First-principles data

| Formula | Case | Functional | Remark | Result |
|---|---|---|---|---|
| clean Al(111) | reaction MoCl4* → MoCl3* + Cl* (further dissociation; following MoCl5 → MoCl4* + Cl*; the grafted Mo is bonded to four Al of the surface), surface supercell of 1.10 nm² | rev-vdW-DF2//r²SCAN+rVV10 | not checked against measurements; other bonds change too | reaction energy 0.19 eV |
| decomposition SiH<sub>2</sub>Cl* → SiHCl* + H* over Si-terminated IrSi(011), indexed with b < a < c | - | optB88-vdW//rev-vdW-DF2 | not checked against measurements | reaction energy (each species adsorbed separately) -0.22 eV |
| bare TiN(100) | reaction Hf(NMe2)3* → Hf(NMe2)2* + NMe2* (further dissociation; following Hf(NMe2)4 → Hf(NMe2)3* + NMe2*; the grafted Hf is bonded to one N of the surface), 1.16 nm² cell | rev-vdW-DF2//r²SCAN+rVV10 | not checked against measurements; its electronic state is in doubt; other bonds change too | reaction energy 0.79 eV |
| reaction tmeda* → CH3N(CH2)CH2CH2N(CH3)CH3* + H* on Si-terminated CoSi2(111) | tmeda: tetramethylethylenediamine | RPBE//rev-vdW-DF2 | not checked against measurements | reaction energy (each species adsorbed separately) 0.40 eV |
| *SiHN(CH<sub>3</sub>)<sub>2</sub> → *N(CH<sub>3</sub>)<sub>2</sub> + *SiH on the Si-terminated (110) facet of Mo<sub>3</sub>Si | - | rev-vdW-DF2 | not checked against measurements | reaction energy (each species adsorbed separately) 0.16 eV |
| CH<sub>2</sub>NC* dissociation to CHNC* + H* at the (111) surface of molybdenum | - | RPBE//rev-vdW-DF2 | not checked against measurements | reaction energy (each species adsorbed separately) -0.40 eV |
| reaction cod* + O* → cyclo[CH2CH2CHCHCH2CHCHCH]* + OH* on Rh(211) | cod: 1,5-cyclooctadiene | RPBE//rev-vdW-DF2 | not checked against measurements | reaction energy (each species adsorbed separately) -0.28 eV |
| SiO<sub>2</sub> glass with six Si atoms per OH group (represented by Si<sub>36</sub>O<sub>75</sub>H<sub>6</sub>) | reaction Si-O + H2 → Si-H + H-O of one molecule with one Si-O bond, single reaction site picked for a low TS: breaking bond 1.64 Å, first shell of attacked Si 4 O, first shell of leaving O 2 Si, angle at leaving atom 120° | r²SCAN on r²SCAN+rVV10 geometries | the same calculation in r2SCAN+rVV10 missed its lab check on reaction energies; the glass is a bond-switching model | reaction energy (from the free gas and the empty glass, negative if favourable) 0.85 eV |